DFT results

Crystal; Symmetry; Case; Theory; Density of states within about 0.2 eV of the Fermi energy [states/eV per atom]
hexagonal TiMoAlC; P63mc, hexagonal; -; r2SCAN+SOC; 0.437
trigonal SrLaPt2As2; P-3m1, trigonal; (11-20) surface, 8.6 Å film; PBEsol; 0.809
CaInF6; -; (001) slab, about 13 Å thick; HSE06; 1.444
Mg4IrCu2; -; (0001) slab, about 14 Å thick (on the ordered crystal's own axes), with Al for the outermost Mg; v2-sregTM; 0.460